{"compound": "reaction Ir(C2H4)2(acac)* + O* → Ir(CH3C(O)CC(CH3)O)(C2H4)2* + OH* on Ir(211) precovered with 7.7 O per nm²", "system": "1.82 nm² cell, acac: acetylacetonate", "method": "harmonic transition-state theory on rev-vdW-DF2", "remark": "this method missed its lab check on clean surfaces' barriers; the barrier may be too high, as the path starts above the reactants' lowest state; may be too fast, as any rise to the separated fragments isn't counted", "log10 of the forward rate constant in s⁻¹ at 200 °C, per site at unit coverages": -12.3, "log10 of the forward rate constant in s⁻¹ at 300 °C, per site at unit coverages": -8.0, "log10 of the forward rate constant in s⁻¹ at 400 °C, per site at unit coverages": -5.0}
{"compound": "amorphous In-Zn mixed oxide with a molar In-to-Zn ratio of 1:1", "system": "O atom (neighbours Zn at 2.02 Å (which has 4 O), In at 2.12 Å (5 O), In at 2.16 Å (5 O), Zn at 2.26 Å (4 O); 1.61 Å from the defect) at an O vacancy (charge +2; the missing O was bonded to 2 In and 2 Zn; nearest metals Zn at 2.1 Å, Zn at 2.2 Å, In at 2.3 Å, In at 2.8 Å and In at 3.3 Å), broadening width 1 eV, energies corrected to reproduce the experimental peak in ZnO", "method": "r2SCAN with half a core hole", "remark": "not checked against measurements; a learned potential made the glass", "X-ray absorption cross section at the single peak of the oxygen K edge [Mb]": 1.26}
{"compound": "hydroxylated monoclinic HfO₂(-111) with terminal and bridging OH densities of 2.3 and 2.3 nm⁻² respectively", "system": "band of the rock of CH2 bonded to Al and C (mixed with the Al-C stretch of CH2 bonded to Al and C; the lower in wavenumber of 2 such; one mode per cell) at the reacting site after the step O-H* + AlEt3 → O-AlEt2* + C2H6, cell covering 1.3 square nanometres", "method": "PBEsol", "remark": "not checked against measurements; the product may have lower forms; rough, from few k-points", "sum of the two in-plane components of the infrared intensity per cell [km/mol]": 120}
{"compound": "MoP", "space_group": "P-6m2", "system": "Ta migration by the interstitial mechanism", "method": "RPBE on r2SCAN geometries", "remark": "not checked against measurements", "migration energy in the (001) plane [eV]": 1.35, "E_m (3D), upper bound [eV]": 1.73, "solution energy at the highest saddle point, relative to bulk Ta [eV]": 7.94, "energy cost of the true interstitial over the most stable form, where it replaces a host atom on its site [eV]": 0.59, "interstitial migration energy E_m along a path that never takes a substitutional site [eV]": 0.76}
{"compound": "free-standing (001) slab of monoclinic (P21/c) HfO₂ with 6 cation layers", "system": "2×1 supercell, non-passivated, 1 Ca_Hf and 1 V_O in each 53 Å² cell, dopants placed in the outermost cation layer", "method": "one-shot HSE06 on r2SCAN+rVV10 orbitals and geometries", "remark": "the same calculation in r2SCAN+rVV10 missed its lab check", "ΔE_seg(Ca) relative to the middle of the film, < 0 if favorable [eV per Ca]": -2.432}
{"compound": "H-terminated Si(001)-(2×1) except at the reaction site", "system": "reaction Si(SiH3)4(g) → Si(SiH3)3* + SiH3* (dissociative adsorption) at neighbouring atoms of two dimers in one row (bare Si and bare Si), cell cross-section 2.36 nm² parallel to the surface", "method": "rev-vdW-DF2//r2SCAN+rVV10", "remark": "not checked against measurements", "pre-reaction adsorption energy, negative when bound [eV]": -0.68, "reaction energy relative to the separated reactants [eV]": -2.84}
{"compound": "product adduct in the gas-phase ligand-exchange reaction of TiHF₃ with SiH₄ to give TiH₂F₂ and SiH₃F", "system": "2S+1 = 1", "method": "ωB97M-V//ωB97X-D3(BJ)", "remark": "not checked against measurements", "enthalpy minus the summed enthalpies of the isolated reactants, all at 298 K [kJ mol⁻¹]": 54.2}
{"compound": "amorphous-phase As₂Se₃", "system": "reaction As-Se + HCl → As-Cl + H-Se of one molecule with one As-Se bond, for cleavage of one 2.43 Å bond chosen for its low transition- and final-state energies, with attack on As bound to 3 Se and the leaving Se bridging 2 As at 88°", "method": "transition-state theory on r2SCAN+rVV10", "remark": "not checked against measurements; a learned potential made the glass; may be several orders of magnitude too high; the highest of 2 saddles; a higher saddle may lie on the way; no tunnelling or back reaction", "intrinsic rate constant at 25 °C with the molecule in place at the bond (log10 of the value in s⁻¹)": 4.9, "decadic logarithm of the rate in s⁻¹, normalised per bond, with the dissolved molecules in equilibrium with 1 bar of gas at 25 °C": -1.4}
{"compound": "the reaction Al(CH3)2Cl* → Al(CH3)Cl* + CH3* on Al-terminated γ-TiAl(110) precovered with 8.8 CH3 per nm²", "system": "1.37 nm² cell", "method": "optB88-vdW//rev-vdW-DF2", "remark": "the same calculation in rev-vdW-DF2 missed its lab check on clean surfaces' barriers; the surface itself rearranges; the layer rearranges into a lower form than its reference; an adsorbed state may be short-lived; the layer has a lower arrangement that the search missed; the barrier may be too high, as the path starts above the reactants' lowest state; the saddle has no imaginary mode on a rigid slab; counts from the reactant's rearranged layer; the top may be too high, as its layer is in a higher form than the reactant's; the search may have missed a lower arrangement of the layer; may include a further rebuilding of the surface; the layer is metastable; DFT didn't follow the whole path", "E_a from the adsorbed reactant [eV]": 0.53}
{"compound": "Mo(110), with half a layer of O in threefold hollows (2×1)", "system": "one impact of a neutral 25 eV Ar atom, incident along the normal, aimed at a point 0.1 Å from the middle of the widest gap between the top atoms, on a line that passes 1.57 Å from Mo 0.1 Å below the top and 1.60 Å from Mo 0.1 Å below the top, slab at 0 K, depths below the host's highest atom, negative above it", "method": "r2SCAN molecular dynamics", "remark": "one trajectory, not a mean", "projectile depth at 1.2 fs [angstrom]": -3.84, "projectile depth at 7.1 fs [angstrom]": -3.19, "projectile depth at 13 fs [angstrom]": -2.54, "projectile depth at 19.1 fs [angstrom]": -1.89, "projectile depth at 25.4 fs [angstrom]": -1.25, "projectile depth at 31.5 fs [angstrom]": -0.74}
{"compound": "a-InGaZnO₄ (6.9 OH/nm²)", "system": "loss peak (mostly the O-H stretch of hydrogen-bonded OH bonded to two Zn) in the infrared difference spectrum (after less before, reacting groups only, field normal to the surface, 20 cm-1 line width) of the step O-H* + O-SiH2(NHtBu)* → (O)2SiH2* + tBuNH2 (earlier: SiH2(NHtBu)2 binds at O-H and loses NHtBu as tBuNH2), cell covering 1.2 square nanometres", "method": "r2SCAN+rVV10", "remark": "not checked against measurements; one small patch, and a learned potential made the glass; the product may have lower forms", "decrease in IR intensity per cell (single-line equivalent, matched by peak height) [km/mol]": 20}
{"compound": "clean rutile SnO₂(110)", "system": "band of the Sn-O stretch of O bonded to Mo and two Sn (3 modes per cell) at the reacting site after the step MoO2Cl2 → MoO2Cl* + Cl*, cell covering 1.3 square nanometres", "method": "r2SCAN+rVV10", "remark": "not checked against measurements; the product may have lower forms; less sure, as it couples to atoms that were held", "IR intensity per cell with the field normal to the surface [km/mol]": 27}